First-principles data

Compound; Space group; Functional; Shear modulus (Hill average) [GPa]; Young's modulus (Hill average) [GPa]; Poisson's ratio (Hill average); Longitudinal speed of sound in a polycrystal [km/s]; Transverse speed of sound in a polycrystal [km/s]; Elastic Debye temperature [K]
monoclinic Pb3Sn3STe5; No. 8; PET-OMAD-S (machine-learned potential); 21.62; 55.17; 0.276; 3.075; 1.711; 180.8
orthorhombic VTaB4; No. 51; MACE-MPA-0 (machine-learned potential); 242.3; 571.8; 0.180; 8.321; 5.199; 835.7